Calculated properties

Q: What does r2SCAN on HSE06 geometries give for an Y_{La}-Sr_{La} pair in hexagonal lanthanum oxide (space group No. 164) (charge 0, spin 1/2, about C1 symmetry, nucleus: Y with 6 O at 2.21 to 2.47 Å, part of the defect, 2.42 Å from the atom with the most spin) (remark: a lower, rearranged state exists; the isotropic part lacks core polarization)?
A: The isotropic part of the ⁸⁹Y hyperfine tensor is 9.04 MHz and the ⁸⁹Y uniaxial hyperfine constant (A∥ − a_iso)/2 is 0.28 MHz.

Task: estimate the G0W0 from r2SCAN + r2SCAN relaxation energies result for Agᵢ in α-aluminum fluoride (space group No. 167) (remark: a lower state may be missing; less sure for a partly filled d or f shell; an unsure finite-size correction; the carriers may be the host's own; a charge may not be stable; the host's gap may be too narrow; not converged with the cell's size; not checked against measurements).
Answer: ε(+2/+1) − Ev 2.62 eV

Q: What does r2SCAN-D4/SMD//B3LYP-D4 give for HF-mediated Si–N bond cleavage in the Si(OH)₃-NH₂ cluster model of SiN_x in water (plus 6 explicit H2O, etchant conc. 1 M, proceeding associatively) (remark: this method missed its lab check)?
A: The Gibbs free energy of association of the separated reactants into the reactant complex at 25 °C is -21.4 kJ/mol, the relative Gibbs energy of TS1 (Si-F formation, 25 °C, separated reactants taken as zero) is 9.8 kJ/mol, the Gibbs free energy of the intermediate (adduct) relative to the separated reactants at 25 °C is -47.2 kJ/mol, the ΔG(TS2, Si–N cleavage + H transfer) vs. separated reactants at 25 °C is -27.9 kJ/mol and the Gibbs free energy of the product complex relative to the separated reactants at 25 °C is -59.2 kJ/mol.

Task: estimate the r2SCAN on HSE06 geometries result for Ir on Hf's site in monoclinic HfO2 (space group P21/c) (charge 0, spin 1/2, about C1 symmetry).
Answer: sum of Hf atomic spin populations 0.02 electrons, sum of Ir atomic spin populations 0.71 electrons and sum of O atomic spin populations 0.27 electrons

Q: What does DFT-HSE06 give for a P_{Si}-Ga_{Si} pair in α-quartz silica (space group No. 154) (charge +1, spin 1/2, about C1 symmetry, nucleus: O with 1 Si at 1.60 Å and 1 Ga at 1.75 Å, 2.92 Å from the atom with the most spin) (remark: HSE06, which gave the structure, may spread the hole too far)?
A: The isotropic part of the ¹⁷O hyperfine tensor is -1.27 MHz, the uniaxial hyperfine constant b of the oxygen-17 nucleus (A∥ = a + 2b) is -11.1 MHz, the ¹⁷O quadrupole coupling constant is -5.71 MHz, the electric field gradient asymmetry parameter is 0.59, the Voronoi spin population of the atom is 0.062 electrons and the PAW-sphere s spin population of the atom is 0.001 electrons.

Q: What does ωB97X-D3(BJ) give for the gas-phase reaction MoCp2 + Si(OH)(OSiH3)3 → MoH(OSi(OSiH3)3)Cp2 (second reactant: a molecular model of a lone silanol; surface modeled: silica)?
A: The H–O distance in the product (broken bond) is 2.46 Å, the H–O Mayer bond order in the product (broken bond) is 0.00, the r_Mo–H (new bond, product geometry) is 1.66 Å, the Mayer bond order of the product's new molybdenum–hydrogen bond is 0.82, the r_Mo–O (new bond, product geometry) is 2.07 Å and the Mayer bond order of the product's new molybdenum–oxygen bond is 0.58.

Task: estimate the r2SCAN-D4//ωB97X-D3(BJ) result for the gas-phase oxidative addition Ir(EtCp) + GeH4 → IrH(EtCp)(GeH3) (remark: the same calculation in ωB97M-V missed its lab check on transition metals' reaction enthalpies; strong spin-orbit coupling is left out).
Answer: reaction enthalpy ΔHr (298 K) -307.6 kJ/mol

Task: estimate the HSE06 on r2SCAN geometries result for an O atom (bonded to 2 In and 1 Zn at 2.01 to 2.10 Å) in amorphous In-Zn oxide (In:Zn = 2:1) (defect-free, quenched sample 8) (remark: such values missed their lab check; a learned potential made the glass).
Answer: nuclear quadrupole coupling constant C_Q of ¹⁷O 5.79 MHz